We ran HSE on Sr on Ga's site in wurtzite GaN [P63mc] (charge 0, spin 1/2, about Cs symmetry, nucleus: Ga with 4 N at 1.93 to 1.95 Å, 4.61 Å from the atom with the most spin, mean of 2 alike) and found that its nuclear quadrupole coupling constant (NQCC) of gallium-69 is -5.07 MHz, its η is 0.67, its Voronoi spin population of the atom is 0.004 electrons, its Np↑ − Np↓ in the atom's PAW sphere is 0.004 electrons and its atomic d spin population ρd (PAW sphere) is 0.001 electrons.